First-principles data

r2SCAN+rVV10 gives perovskite KMgH3 a net magnetic moment μ of 0.00 μB per atom. PBEsol predicts that Mo3O7 (space group I-4m2) has a net magnetic moment μ of 0.00 μB per atom. When NaIO4 (scheelite type, I41/a) is measured, the density is 4.174 g/cm³ (single crystal, X-ray density, X-ray diffraction). r2SCAN predicts that NaIO4 (space group P21/c) has a mass density of 4.65 g/cm³, a decomposition energy (negative if stable) of 167 meV/atom and an E_coh per atom of 2.92 eV/atom. When HfMo2 (phase not stated) is measured, the density is 11.5 g/cm³ (approximate). r2SCAN predicts that HfMo2 (space group Fd-3m) has a mass density of 11.43 g/cm³, a decomposition energy (negative if stable) of -117 meV/atom, an E_coh per atom of 6.04 eV/atom and a DOS at E_F of 0.47 per eV per atom.